Relaxed structures from a DFT study of N on Si's site near the interface of SiO2 on Si(001)

They can include metastable forms and reference structures, such as a clean host or a free molecule. Learned potentials proposed many of the starting structures, and made any amorphous part.

A periodic cell (H6NO86Si165, charge +1), relaxed in HSE06:
258
Lattice="12.1738 0 0 0 12.1738 0 -0.3008 0.1299 29.8115" pbc="T T T"
O 0.887 8.387 0.04
Si 9.364 11.277 0.107
O 3.856 1.39 0.22
O 5.82 6.202 0.266
Si 2.304 0.943 0.548
Si 2.391 8.937 0.47
O 10.439 10.177 0.573
Si 7.115 10.583 0.631
Si 5.338 1.919 0.704
Si 4.37 5.545 0.743
Si 7.378 6.668 0.717
Si 11.714 7.708 0.749
O 9.784 0.419 0.925
Si 12.044 4.07 0.912
Si 9.644 3.402 0.955
Si 2.345 10.993 1.688
Si 6.134 0.09 1.94
Si 1.177 2.447 1.975
Si 7.115 8.621 1.957
Si 10.852 9.442 1.983
Si 4.863 3.726 2.083
Si 8.461 5.062 2.063
Si 3.233 7.245 2.068
Si 9.684 1.44 2.196
Si 0.158 6.035 2.245
Si 0.566 10.29 3.158
Si 4.178 11.608 3.157
Si 2.929 3.244 3.317
N 1.736 6.653 3.309
Si 5.216 8.01 3.29
Si 7.83 0.722 3.432
Si 11.629 1.716 3.417
Si 6.682 4.327 3.42
Si 8.971 9.094 3.366
Si 10.327 5.588 3.457
Si 1.217 8.295 4.416
Si 2.267 5.184 4.512
Si 3.54 1.289 4.572
Si 5.989 6.208 4.649
Si 4.745 9.847 4.647
Si 10.881 3.63 4.674
Si 8.438 10.988 4.676
Si -0.01 12.031 4.714
Si 7.208 2.505 4.784
Si 9.629 7.352 4.793
Si 0.529 4.372 5.949
Si 2.931 9.1 5.927
Si 1.786 0.613 5.998
Si 5.333 1.857 6.012
Si 4.129 5.602 5.951
Si 11.561 7.92 5.966
Si 6.596 10.392 6.018
Si 10.278 11.548 6.031
Si 9.067 3.071 6.072
Si 7.784 6.746 6.081
Si 1.159 2.498 7.294
Si 4.715 3.715 7.307
Si 2.335 10.942 7.332
Si 5.979 0.04 7.371
Si 9.676 1.227 7.378
Si 8.422 4.902 7.403
Si 12.088 6.121 7.381
Si 3.574 7.364 7.384
Si 7.203 8.578 7.41
Si 10.923 9.741 7.37
Si 7.824 0.643 8.713
Si 11.505 1.892 8.69
Si 2.945 3.086 8.705
Si 6.559 4.29 8.703
Si 10.258 5.52 8.74
Si 1.745 6.726 8.728
Si 9.07 9.138 8.734
Si 0.533 10.398 8.738
Si 4.158 11.555 8.707
Si 5.394 7.946 8.767
Si 3.545 1.239 10.046
Si -0.072 0.079 10.071
Si 7.205 2.471 10.068
Si 10.89 3.694 10.087
Si 2.362 4.899 10.089
Si 5.981 6.092 10.114
Si 9.635 7.307 10.117
Si 1.119 8.55 10.072
Si 4.779 9.772 10.101
Si 8.448 10.996 10.064
Si 5.377 1.839 11.407
Si 9.04 3.108 11.429
Si 11.475 7.928 11.437
Si 2.942 9.137 11.422
Si 6.617 10.397 11.427
Si 10.262 11.642 11.417
Si 1.739 0.666 11.451
Si 0.559 4.277 11.451
Si 4.161 5.491 11.496
Si 7.811 6.674 11.485
Si 10.831 9.778 12.732
Si 2.324 10.964 12.739
Si 9.663 1.304 12.788
Si 4.793 3.629 12.821
Si -0.042 6.101 12.787
Si 3.524 7.343 12.828
Si 7.181 8.548 12.755
Si 5.994 12.224 12.793
Si 1.18 2.484 12.869
Si 8.435 4.86 12.896
Si 7.817 0.751 14.136
Si 5.367 7.976 14.133
Si 8.985 9.205 14.079
Si 0.496 10.322 14.062
Si 4.137 11.553 14.096
Si 11.483 1.901 14.18
Si 10.347 5.506 14.162
Si 1.73 6.69 14.225
Si 3.042 3.008 14.269
Si 6.564 4.217 14.256
Si 9.71 7.407 15.394
Si 8.362 11.065 15.403
Si -0.108 12.15 15.387
Si 5.964 6.162 15.461
Si 1.049 8.54 15.531
Si 4.766 9.782 15.511
Si 3.588 1.091 15.603
Si 10.915 3.706 15.613
Si 2.495 4.891 15.585
Si 7.133 2.386 15.734
Si 7.934 6.6 16.616
Si 6.432 10.922 16.743
Si 10.275 11.428 16.689
Si 1.77 0.089 16.778
Si 2.833 9.34 16.794
Si 8.876 3.559 16.864
Si 0.675 4.308 16.912
Si 11.245 8.451 16.852
Si 5.522 1.03 16.996
Si 4.301 5.566 16.996
O 8.289 5.073 17.077
O 10.732 9.947 17.21
O 2.321 10.808 17.283
O 0.38 5.751 17.598
H 4.794 4.331 17.674
H 10.031 0.135 17.86
O 7.839 7.629 17.876
O 3.083 8.405 18.129
O 6.868 10.148 18.133
O 1.26 0.746 18.173
O 1.052 3.322 18.154
O 9.199 3.121 18.407
O 11.335 7.829 18.356
Si 4.15 7.286 18.648
Si 11.69 6.336 18.828
Si 7.025 8.675 18.789
O 5.541 8.06 18.947
Si 1.576 2.07 19.025
O 10.346 5.471 18.984
Si 4.59 1.308 19.226
O 3.186 2.16 19.23
Si 9.65 4.148 19.587
O 4.297 11.998 19.847
O 3.728 6.706 20.13
O 5.606 2.091 20.214
O 0.392 6.328 20.163
O 7.828 8.833 20.176
O 0.765 1.961 20.421
O 10.749 3.399 20.461
O 8.395 4.627 20.454
H 2.124 10.983 20.672
O 6.08 5.738 20.813
O 10.57 0.867 21.129
O 7.982 1.465 21.117
H 2.418 7.944 21.058
O 8.685 11.148 21.136
Si 3.457 11.38 21.117
Si 11.52 2.187 21.161
Si 4.7 6.342 21.401
Si 6.529 2.016 21.539
Si 7.261 4.915 21.54
Si 8.116 9.686 21.52
Si 0.544 6.952 21.641
Si 9.099 0.434 21.662
O 1.714 8.056 21.701
O 4.221 10.105 21.754
O 6.696 3.514 22.119
O 11.337 7.654 22.061
O 5.016 7.679 22.238
O 3.348 0.348 22.263
O 4.024 5.201 22.322
O 6.731 9.757 22.333
O 9.213 9.028 22.48
O 0.817 5.697 22.625
Si 5.239 9.23 22.633
O 5.851 1.081 22.686
O 11.763 2.653 22.69
O 7.765 5.81 22.793
O 9.966 4.572 23.218
Si 10.394 8.239 23.212
O 9.051 0.516 23.279
Si 4.332 1.122 23.275
O 3.885 2.668 23.263
Si 3.885 4.23 23.609
Si 11.01 3.51 23.836
Si 8.956 5.651 23.873
O 9.73 7.045 24.088
Si 1.087 5.326 24.162
O 11.273 9.15 24.23
O 5.021 9.393 24.24
O 2.474 4.545 24.311
O 11.319 0.235 24.486
Si 9.869 0.931 24.595
O 4.247 0.413 24.744
O 10.122 2.517 24.746
O -0.071 4.325 24.703
O 5.044 4.521 24.709
O 1.13 6.682 25.026
O 1.71 11.957 25.025
O 4.795 7.042 25.23
O 8.414 5.146 25.302
Si 5.431 8.495 25.525
Si 0.226 12.139 25.638
O 7.05 8.473 25.729
Si 11.167 9.369 25.836
Si 3.09 12.247 25.828
O 9.075 0.452 25.901
Si 4.946 5.593 25.914
O 9.578 9.421 26.1
O -0.259 10.735 26.318
Si 1.101 7.371 26.479
O 0.319 1.296 26.602
O 11.845 8.124 26.642
O 2.236 8.522 26.556
Si 8.09 9.27 26.683
O 2.913 1.387 26.771
Si 7.772 5.075 26.769
O 3.697 5.203 26.846
O 6.286 5.699 26.799
O 4.795 8.982 26.938
O 7.476 10.762 26.868
O 3.273 10.998 26.851
O 7.523 3.543 27.203
Si 8.334 12.093 27.204
Si 3.299 9.454 27.331
Si 1.557 1.922 27.478
O 1.372 6.194 27.579
O 1.736 3.541 27.66
Si 2.457 5.001 27.843
O 8.72 5.886 27.815
O 7.401 1.051 27.868
O 8.27 8.503 28.102
O 9.388 11.664 28.354
Si 7.388 2.552 28.459
O 1.281 1.217 28.916
Si 8.717 7.139 28.862
O 3.012 9.258 28.934
H 6.008 10.501 29.215
O 5.99 2.621 29.3
H -0.02 4.521 29.334
O 3.079 5.201 29.338
O 8.651 2.951 29.389
O 10.229 7.289 29.534

A periodic cell (H6NO86Si165, net moment 1 μB), relaxed in HSE06:
258
Lattice="12.1738 0 0 0 12.1738 0 -0.3008 0.1299 29.8115" pbc="T T T"
O 0.895 8.376 0.017
Si 9.376 11.216 0.146
O 3.841 1.35 0.229
O 5.919 6.096 0.192
Si 2.409 8.857 0.494
O 10.419 10.052 0.529
Si 2.295 0.875 0.551
Si 5.327 1.876 0.7
Si 4.445 5.499 0.679
Si 7.426 6.62 0.724
Si 7.117 10.54 0.653
Si 11.992 3.951 0.803
Si 11.761 7.642 0.75
Si 9.629 3.315 0.929
O 9.868 0.289 1.033
Si 2.338 10.94 1.708
Si 6.125 0.054 1.946
Si 1.159 2.397 1.951
Si 3.219 7.057 1.984
Si 7.085 8.571 1.971
Si 10.862 9.398 1.982
Si 4.883 3.689 2.069
Si 8.515 5.021 2.067
Si 0.277 5.877 2.102
Si 9.68 1.399 2.223
N 1.9 6.13 2.89
Si 0.487 10.443 3.167
Si 4.177 11.55 3.165
Si 2.962 3.115 3.299
Si 5.153 7.938 3.267
Si 7.812 0.707 3.439
Si 11.601 1.799 3.448
Si 6.701 4.312 3.405
Si 10.418 5.612 3.397
Si 8.958 9.088 3.357
Si 2.295 5.089 4.338
Si 3.552 1.217 4.57
Si 5.995 6.19 4.638
Si 4.727 9.795 4.643
Si 10.873 3.696 4.681
Si 1.079 8.745 4.695
Si 8.427 10.981 4.681
Si 12.117 12.133 4.733
Si 7.205 2.502 4.784
Si 9.664 7.36 4.764
Si 0.561 4.432 5.893
Si 4.083 5.613 5.876
Si 1.774 0.648 6.013
Si 5.322 1.867 6.008
Si 7.801 6.758 6.048
Si 2.925 9.243 6.032
Si 6.574 10.39 6.008
Si 10.248 11.584 6.048
Si 9.059 3.103 6.066
Si 11.485 8.041 6.058
Si 1.155 2.561 7.272
Si 4.692 3.753 7.276
Si 12.096 6.172 7.347
Si 3.544 7.384 7.344
Si 5.971 0.055 7.369
Si 9.661 1.266 7.383
Si 8.413 4.93 7.396
Si 7.198 8.585 7.398
Si 2.347 11.044 7.42
Si 10.848 9.812 7.451
Si 7.81 0.673 8.714
Si 11.506 1.931 8.678
Si 2.938 3.125 8.698
Si 6.538 4.321 8.683
Si 10.265 5.551 8.714
Si 1.736 6.76 8.719
Si 5.37 7.959 8.736
Si 9.013 9.183 8.781
Si 0.515 10.442 8.765
Si 4.171 11.629 8.761
Si -0.083 0.125 10.082
Si 3.548 1.305 10.075
Si 7.189 2.509 10.059
Si 10.884 3.729 10.076
Si 2.354 4.934 10.083
Si 5.967 6.12 10.102
Si 9.628 7.33 10.11
Si 1.11 8.58 10.073
Si 4.771 9.792 10.091
Si 8.411 11.04 10.093
Si 5.376 1.889 11.427
Si 9.031 3.14 11.417
Si 0.553 4.306 11.446
Si 11.466 7.953 11.433
Si 2.936 9.165 11.42
Si 6.589 10.426 11.445
Si 10.248 11.677 11.422
Si 1.733 0.705 11.459
Si 4.152 5.523 11.493
Si 7.801 6.697 11.476
Si 10.824 9.805 12.728
Si 2.318 10.994 12.736
Si 5.975 0.084 12.804
Si 9.65 1.337 12.787
Si 4.79 3.672 12.833
Si -0.048 6.129 12.785
Si 3.518 7.373 12.828
Si 7.176 8.572 12.754
Si 1.171 2.518 12.873
Si 8.428 4.886 12.892
Si 7.809 0.777 14.139
Si 5.364 8 14.133
Si 8.981 9.227 14.077
Si 0.491 10.345 14.059
Si 4.123 11.582 14.104
Si 11.474 1.926 14.179
Si 10.343 5.529 14.159
Si 1.724 6.717 14.224
Si 3.036 3.038 14.271
Si 6.563 4.248 14.262
Si 9.709 7.429 15.393
Si 8.359 11.088 15.402
Si -0.115 12.171 15.383
Si 5.965 6.19 15.466
Si 1.045 8.565 15.532
Si 4.762 9.806 15.511
Si 3.577 1.12 15.609
Si 10.911 3.728 15.613
Si 2.489 4.918 15.585
Si 7.128 2.412 15.738
Si 7.935 6.622 16.618
Si 6.43 10.941 16.742
Si 10.272 11.446 16.689
Si 1.762 0.111 16.776
Si 2.83 9.364 16.795
Si 8.876 3.583 16.866
Si 0.675 4.324 16.912
Si 11.242 8.47 16.854
Si 5.518 1.048 16.992
Si 4.298 5.591 16.994
O 8.293 5.098 17.091
O 10.728 9.966 17.218
O 2.317 10.833 17.286
O 0.37 5.766 17.597
H 4.787 4.358 17.679
H 10.029 0.152 17.861
O 7.843 7.653 17.879
O 3.084 8.432 18.133
O 6.867 10.17 18.137
O 1.246 0.764 18.174
O 1.062 3.343 18.159
O 9.207 3.137 18.407
O 11.332 7.844 18.36
Si 4.15 7.308 18.644
Si 11.69 6.352 18.831
Si 7.025 8.696 18.79
Si 1.577 2.083 19.025
O 10.348 5.487 19.007
O 5.543 8.079 18.951
Si 4.59 1.304 19.22
O 3.186 2.158 19.236
Si 9.654 4.156 19.593
O 4.299 11.991 19.84
O 3.732 6.721 20.127
O 5.613 2.078 20.21
O 0.409 6.341 20.156
O 7.83 8.845 20.178
O 0.769 1.972 20.423
O 10.75 3.401 20.467
O 8.396 4.624 20.461
H 2.132 10.966 20.664
O 6.084 5.737 20.814
O 10.577 0.866 21.133
O 7.991 1.458 21.123
H 2.422 7.949 21.075
Si 3.463 11.368 21.11
Si 11.524 2.189 21.165
O 8.7 11.142 21.156
Si 4.702 6.342 21.394
Si 6.533 2.003 21.536
Si 7.259 4.907 21.544
Si 8.12 9.683 21.53
Si 0.546 6.953 21.64
Si 9.11 0.431 21.675
O 1.713 8.06 21.713
O 4.226 10.096 21.753
O 11.329 7.647 22.042
O 6.69 3.503 22.113
O 5.02 7.673 22.241
O 3.35 0.335 22.255
O 4.016 5.19 22.295
O 6.732 9.755 22.338
O 9.207 9.009 22.492
O 0.811 5.699 22.625
Si 5.243 9.223 22.641
O 5.859 1.058 22.677
O 11.77 2.645 22.696
O 7.763 5.792 22.802
O 3.903 2.648 23.243
O 9.952 4.532 23.229
Si 10.395 8.216 23.21
O 9.065 0.518 23.29
Si 4.34 1.101 23.269
Si 3.89 4.213 23.581
Si 11.015 3.49 23.85
Si 8.954 5.624 23.882
O 9.741 7.013 24.079
Si 1.096 5.312 24.156
O 11.288 9.113 24.224
O 5.029 9.387 24.247
O 2.471 4.505 24.272
O 11.342 0.199 24.47
Si 9.897 0.901 24.61
O 4.259 0.385 24.731
O -0.071 4.325 24.702
O 5.058 4.516 24.666
O 10.154 2.486 24.772
O 1.172 6.658 25.03
O 1.731 11.907 25.014
O 4.805 7.031 25.206
O 8.418 5.124 25.311
Si 5.444 8.477 25.527
Si 0.247 12.095 25.627
O 7.064 8.45 25.718
Si 11.186 9.325 25.835
Si 3.109 12.203 25.823
O 9.123 0.401 25.916
Si 4.952 5.578 25.882
O 9.597 9.375 26.093
O -0.243 10.695 26.308
Si 1.128 7.332 26.494
O 0.339 1.252 26.585
O 11.866 8.08 26.633
O 2.257 8.485 26.581
Si 8.11 9.23 26.684
O 2.931 1.341 26.761
Si 7.767 5.055 26.78
O 3.685 5.17 26.774
O 6.283 5.684 26.777
O 3.299 10.956 26.842
O 4.814 8.945 26.947
O 7.506 10.724 26.866
O 7.502 3.525 27.203
Si 8.344 12.064 27.213
Si 3.319 9.42 27.357
Si 1.574 1.871 27.475
O 1.752 3.491 27.625
O 1.391 6.144 27.582
O 7.363 1.021 27.794
Si 2.482 4.945 27.815
O 8.72 5.856 27.822
O 8.286 8.463 28.095
Si 7.348 2.502 28.434
O 9.373 11.682 28.397
O 1.294 1.155 28.9
Si 8.749 7.112 28.876
O 3.034 9.241 28.955
H -0.099 4.302 29.198
H 6.03 10.488 29.217
O 5.946 2.557 29.258
O 3.161 5.105 29.276
O 8.606 2.847 29.381
O 10.263 7.264 29.52

A periodic cell (H6NO86Si165, charge -1), relaxed in HSE06:
258
Lattice="12.1738 0 0 0 12.1738 0 -0.3008 0.1299 29.8115" pbc="T T T"
O 0.9 8.369 0.016
O 3.835 1.336 0.242
O 5.939 6.08 0.183
Si 9.384 11.209 0.168
Si 2.409 8.851 0.516
Si 2.29 0.849 0.573
O 10.448 10.069 0.557
Si 5.32 1.864 0.713
Si 4.458 5.498 0.68
Si 7.431 6.618 0.741
Si 7.125 10.531 0.675
Si 11.979 3.924 0.791
Si 11.767 7.641 0.764
Si 9.621 3.315 0.94
O 9.854 0.309 1.024
Si 2.316 10.923 1.744
Si 6.122 0.045 1.96
Si 1.153 2.384 1.954
Si 3.218 7.038 1.976
Si 7.083 8.564 1.994
Si 10.895 9.404 2.013
Si 4.881 3.683 2.074
Si 8.524 5.026 2.083
Si 0.291 5.848 2.072
Si 9.676 1.402 2.233
N 1.948 5.985 2.772
Si 4.174 11.532 3.176
Si 2.959 3.106 3.301
Si 5.136 7.935 3.274
Si 0.514 10.384 3.261
Si 7.811 0.702 3.449
Si 6.7 4.312 3.409
Si 10.439 5.625 3.397
Si 8.972 9.081 3.365
Si 11.598 1.797 3.459
Si 2.292 5.091 4.317
Si 1.179 8.488 4.539
Si 3.548 1.207 4.571
Si 5.996 6.192 4.641
Si 10.878 3.705 4.679
Si 4.698 9.781 4.669
Si 8.429 10.976 4.689
Si 12.118 12.129 4.729
Si 7.205 2.503 4.789
Si 9.702 7.372 4.785
Si 0.565 4.452 5.887
Si 4.07 5.626 5.867
Si 1.766 0.653 6.019
Si 5.316 1.871 6.008
Si 7.814 6.768 6.04
Si 11.563 8.09 6.013
Si 2.842 9.244 6.001
Si 6.564 10.388 6.004
Si 9.062 3.112 6.066
Si 10.252 11.589 6.053
Si 1.154 2.575 7.265
Si 4.686 3.765 7.268
Si 12.09 6.205 7.325
Si 3.533 7.413 7.323
Si 5.968 0.058 7.367
Si 9.66 1.273 7.38
Si 8.413 4.94 7.394
Si 7.2 8.589 7.396
Si 10.855 9.803 7.438
Si 2.349 11.041 7.412
Si 7.807 0.681 8.71
Si 11.507 1.94 8.673
Si 2.936 3.135 8.694
Si 6.534 4.33 8.676
Si 10.272 5.565 8.702
Si 1.735 6.766 8.705
Si 5.362 7.965 8.724
Si 9.019 9.193 8.771
Si 0.512 10.453 8.758
Si 4.163 11.637 8.755
Si -0.085 0.133 10.077
Si 3.549 1.314 10.072
Si 7.186 2.517 10.054
Si 10.884 3.741 10.068
Si 2.352 4.946 10.076
Si 5.964 6.131 10.095
Si 9.627 7.338 10.102
Si 1.109 8.587 10.062
Si 4.77 9.799 10.083
Si 8.409 11.045 10.088
Si 5.374 1.9 11.424
Si 9.031 3.149 11.41
Si 0.552 4.315 11.441
Si 11.466 7.961 11.425
Si 2.934 9.172 11.411
Si 6.586 10.435 11.439
Si 10.246 11.685 11.417
Si 1.732 0.714 11.454
Si 4.151 5.531 11.488
Si 7.8 6.706 11.469
Si 7.175 8.58 12.748
Si 10.823 9.812 12.722
Si 2.317 11.001 12.73
Si 5.972 0.092 12.8
Si 9.647 1.346 12.782
Si 4.79 3.682 12.831
Si -0.049 6.137 12.78
Si 3.518 7.381 12.822
Si 1.17 2.526 12.869
Si 8.428 4.895 12.886
Si 7.807 0.784 14.136
Si 5.363 8.008 14.129
Si 8.98 9.234 14.071
Si 0.489 10.352 14.053
Si 4.121 11.589 14.101
Si 11.472 1.933 14.175
Si 10.342 5.536 14.155
Si 1.723 6.725 14.219
Si 3.035 3.046 14.268
Si 6.563 4.257 14.26
Si 9.707 7.436 15.391
Si 8.358 11.094 15.399
Si -0.117 12.178 15.38
Si 5.965 6.199 15.464
Si 1.044 8.573 15.529
Si 4.76 9.813 15.509
Si 3.574 1.128 15.607
Si 10.91 3.735 15.61
Si 2.487 4.926 15.582
Si 7.128 2.42 15.735
Si 7.935 6.629 16.617
Si 6.429 10.946 16.738
Si 10.271 11.45 16.685
Si 1.759 0.118 16.773
Si 2.829 9.372 16.793
Si 8.875 3.591 16.863
Si 0.674 4.328 16.91
Si 11.241 8.477 16.851
Si 5.516 1.053 16.988
Si 4.297 5.6 16.99
O 8.294 5.106 17.097
O 10.727 9.972 17.222
O 2.315 10.84 17.29
O 0.367 5.767 17.602
H 4.785 4.372 17.685
H 10.027 0.157 17.859
O 7.842 7.657 17.882
O 3.084 8.443 18.137
O 6.866 10.176 18.138
O 1.244 0.768 18.175
O 1.065 3.348 18.16
O 9.206 3.145 18.408
O 11.331 7.85 18.359
Si 4.149 7.316 18.641
Si 11.688 6.359 18.831
Si 7.024 8.703 18.789
Si 1.577 2.087 19.025
O 10.346 5.496 19.019
O 5.542 8.086 18.957
Si 4.591 1.303 19.216
O 3.186 2.157 19.243
Si 9.652 4.161 19.594
O 4.3 11.99 19.842
O 3.732 6.727 20.126
O 5.615 2.073 20.21
O 0.408 6.348 20.158
O 7.829 8.852 20.18
O 0.767 1.977 20.424
O 10.747 3.403 20.47
O 8.395 4.623 20.467
H 2.131 10.967 20.662
O 6.085 5.739 20.816
O 10.578 0.869 21.14
O 7.991 1.456 21.133
H 2.413 7.959 21.073
Si 3.462 11.368 21.11
Si 11.524 2.194 21.168
O 8.705 11.142 21.168
Si 4.701 6.345 21.392
Si 6.531 2 21.538
Si 7.257 4.907 21.549
Si 8.117 9.684 21.535
Si 0.54 6.961 21.641
Si 9.112 0.433 21.686
O 1.707 8.069 21.715
O 4.222 10.095 21.756
O 11.321 7.654 22.04
O 6.685 3.502 22.113
O 5.02 7.674 22.241
O 3.348 0.335 22.255
O 4.013 5.191 22.288
O 6.726 9.761 22.338
O 9.197 9.003 22.5
O 0.803 5.709 22.628
Si 5.239 9.224 22.645
O 5.857 1.055 22.678
O 11.77 2.651 22.698
O 7.758 5.787 22.811
O 3.904 2.648 23.238
O 9.943 4.524 23.236
Si 10.388 8.213 23.216
O 9.07 0.519 23.301
Si 4.338 1.099 23.271
Si 3.889 4.213 23.576
Si 11.014 3.489 23.857
Si 8.948 5.617 23.893
O 9.74 7.005 24.08
Si 1.094 5.316 24.159
O 11.284 9.108 24.227
O 2.465 4.5 24.257
O 5.026 9.387 24.25
O 11.351 0.198 24.473
Si 9.905 0.896 24.624
O 4.258 0.383 24.731
O -0.075 4.331 24.703
O 5.056 4.521 24.657
O 10.162 2.482 24.781
O 1.18 6.658 25.035
O 1.734 11.898 25.018
O 4.801 7.032 25.201
O 8.413 5.12 25.322
Si 5.441 8.476 25.533
Si 0.252 12.089 25.635
O 7.061 8.451 25.717
Si 11.184 9.317 25.841
Si 3.112 12.196 25.829
O 9.139 0.391 25.929
Si 4.947 5.578 25.878
O 9.595 9.364 26.094
O -0.244 10.687 26.308
Si 1.132 7.326 26.505
O 0.346 1.243 26.592
O 11.867 8.07 26.632
O 2.259 8.48 26.591
Si 8.107 9.228 26.691
O 2.934 1.334 26.764
Si 7.76 5.056 26.795
O 3.674 5.163 26.755
O 6.276 5.688 26.773
O 3.305 10.947 26.84
O 7.508 10.725 26.859
O 4.813 8.939 26.953
O 7.487 3.527 27.211
Si 8.35 12.058 27.227
Si 3.32 9.415 27.375
Si 1.58 1.858 27.493
O 1.758 3.479 27.628
O 1.392 6.131 27.583
O 7.372 1.023 27.789
Si 2.487 4.934 27.82
O 8.713 5.862 27.828
O 8.278 8.462 28.098
Si 7.338 2.499 28.444
O 9.37 11.661 28.409
O 1.302 1.133 28.908
Si 8.749 7.116 28.894
O 3.033 9.246 28.965
H -0.125 4.257 29.178
H 6.05 10.486 29.229
O 5.93 2.536 29.254
O 3.186 5.095 29.264
O 8.591 2.854 29.388
O 10.266 7.28 29.517
